Computed values

- Ba2Pt in Fm-3m, (111) surface: DFT (PBE) surface energy 0.31 J/m^2
- B2 CuSc, (100)-oriented surface: DFT (r2SCAN) surface energy 1.73 J/m^2
- Hf₂Li in P-3m1, (0001)-oriented surface: r²SCAN+rVV10 surface energy 0.47 J/m^2
- Al₂ZrMg in P4/mmm, (212)-oriented surface: DFT (r2SCAN) surface energy 1.64 J/m^2
- MgMoO3 in P-1, (102) surface: DFT (r2SCAN) surface energy 1.36 J/m^2
- Cu₂La in P6/mmm, (10-12)-oriented surface: DFT (r2SCAN) surface energy 1.13 J/m^2
- CaLa2Ir3Sn3 in Amm2, (011) surface: DFT (PBE) surface energy 1.01 J/m^2
- Ru₂LaSi₂ in I4/mmm, (001)-oriented surface, alternative termination: r²SCAN+rVV10 surface energy 1.70 J/m^2
- Hg₂Rh in P4/mmm, (100)-oriented surface: DFT (PBE) surface energy 0.76 J/m^2
- NiBaC₂ in Amm2, (111)-oriented surface, spin polarisation off: DFT (r2SCAN) (remark: may be polar) surface energy 0.84 J/m^2
- Mo₂Ta₃C₄ in R-3m, (10-14)-oriented surface: r²SCAN+rVV10 surface energy 2.85 J/m^2
- Bi₃PdNi₂Y₃ in Pmm2, (001)-oriented surface, spin polarisation off: r²SCAN+rVV10 surface energy 0.70 J/m^2
- Au₂Th₃Ba in P4/mmm, (110)-oriented surface: DFT (r2SCAN) surface energy 0.92 J/m^2
- CdPb₂I₆ in P-31m, (2-1-12)-oriented surface: r²SCAN+rVV10 surface energy 0.19 J/m^2
- Au₅Rb in P6/mmm, (20-21)-oriented surface: DFT (r2SCAN) surface energy 0.69 J/m^2
- ScOF in Fddd, (331) surface: DFT (r2SCAN) surface energy 0.80 J/m^2